Calculated properties

| Formula | Space group | Method | Remark | Energy of formation [eV/atom] |
|---|---|---|---|---|
| LuScO2I2 | P4mm | PBE+D3(BJ) | - | -2.83 |
| orthorhombic SnCd2MgO4 | Amm2 | PBEsol+D3 | doubtful: it includes the strain energy of another functional's geometry | -1.42 |
| Zn4SSe3 | Pm | PBEsol | - | -0.69 |
| trigonal Sn6C5Ge | P3m1 | rev-vdW-DF2 | - | 0.76 |
| orthorhombic CrTbSi3 | Cmmm | PBE | - | -0.29 |
| tetragonal NbLuO4 | P-4m2 | r²SCAN | doubtful: it includes the strain energy of another functional's geometry | -3.17 |
| trigonal AlLa5O9 | P3m1 | MACE-MPA-0+D3(BJ) (machine-learned potential) | - | -3.39 |
| orthorhombic Al5NbTi2 | Pmm2 | PBEsol | - | -0.39 |
| cubic LuN2 | Fm-3m | PET-OMAD-S (machine-learned potential) | - | 0.27 |
| trigonal YLaO3 | P3m1 | PBE | - | -3.49 |
| tetragonal HfZr2Ba3O9 | P4/mmm | SevenNet-0 (machine-learned potential) | - | -3.32 |
| cubic Be4TeS7 | F-43m | PBE | - | -0.42 |
| monoclinic GaBiO3 | C2/m | r²SCAN | doubtful: it includes the strain energy of another functional's geometry | -1.60 |
| monoclinic ZrHf3N2 | Cc | r²SCAN | doubtful: it includes the strain energy of another functional's geometry | -1.36 |
| orthorhombic ZnMgSiO4 | I212121 | PBEsol | - | -2.49 |
| TaMoS2Te2 | P3m1 | r2SCAN+D3(BJ) | - | -0.70 |
| trigonal ZrPt2S5Se | P3m1 | PET-MAD-S 1.6 (machine-learned potential) | doubtful: it includes the strain energy of another functional's geometry | -0.91 |
| rhombohedral Nb2LiRbS6 | R32 | vdW-DF-C09 | doubtful: it includes the strain energy of another functional's geometry | -1.17 |
| orthorhombic Hf2CaBaO6 | Pmm2 | revPBE | doubtful: it includes the strain energy of another functional's geometry | -3.08 |
| hexagonal LuTe | P-6m2 | PBEsol | - | -1.14 |
| Mo3WS8 | P-6m2 | r2SCAN+rVV10 | doubtful: it includes the strain energy of another functional's geometry | -1.03 |
| monoclinic Sn3CdO4 | Cm | LDA | doubtful: it includes the strain energy of another functional's geometry | -1.31 |
| Ga4AlP4As | Imm2 | PBE+D3(BJ) | doubtful: it includes the strain energy of another functional's geometry | -0.44 |
| trigonal AlIn2As2Sb | P3m1 | r2SCAN+D3(BJ) | doubtful: it includes the strain energy of another functional's geometry | -0.30 |
| orthorhombic TiSnPb2O6 | Amm2 | SevenNet-0 (machine-learned potential) | - | -1.89 |
| tetragonal SiGa | I-4m2 | PET-MAD-S 1.6 (machine-learned potential) | - | 0.35 |
| trigonal SnGe2SeTe2 | P-3m1 | r²SCAN | - | -0.11 |
| WTaS2Te2 | P3m1 | PBE | doubtful: it includes the strain energy of another functional's geometry | -0.50 |
| TaNbC | P2/m | WC | doubtful: it includes the strain energy of another functional's geometry | -0.62 |
| IrCuAl6 | P-6m2 | PET-OMat-S (machine-learned potential) | - | -0.30 |
| orthorhombic VW3S6Se2 | Imm2 | PBE+D3(BJ) | - | -0.86 |
| hexagonal MgLi7 | P-6m2 | LDA | - | -0.03 |